Computed values

| Crystal | Space group | Method | Remark | Magnetic moment per atom [μ_B/atom] |
|---|---|---|---|---|
| AgAlP2Se6 | C2 | r²SCAN+rVV10 | - | 0.0 |
| Co4InO8 | F-43m | r²SCAN+U | the magnetic order is undecided | 0.1 |
| Zr8ON4 | P-4m2 | DFT-r2SCAN | - | 0.0 |
| BaH2 | Pnma | DFT-r2SCAN | - | 0.0 |
| PbTi2O5 | Pmmn | DFT-HSE06 | - | 0.0 |
| Sb3Sc4Te | P6_3/mmc | r²SCAN+rVV10 | - | 0.0 |
| Ag2HgGeTe2S2 | C2 | HSE06+D3 | - | 0.0 |
| multilayer C2Ti3 MXene | - | DFT-r2SCAN | - | 0.0 |
| GaAlSb2 | R3m | DFT-r2SCAN | - | 0.0 |
| Bi2Fe2H2O10Zn | P2_1/c | r²SCAN+U | - | 0.0 |
| Br12Mn5Sr | C2/m | r²SCAN+U+rVV10 | the magnetic order is undecided | 0.3 |
| LaHBr2 | P63/mmc | r²SCAN+rVV10 | - | 0.0 |
| GeNa2O4Zn | P2/m | DFT-r2SCAN | - | 0.0 |
| Al2ScZn | P4/mmm | DFT-r2SCAN | - | 0.0 |
| ZnWO4 | P2/c | r²SCAN+rVV10 | - | 0.0 |
| Ba2Bi2O7Rb | I4mm | DFT-r2SCAN | - | 0.0 |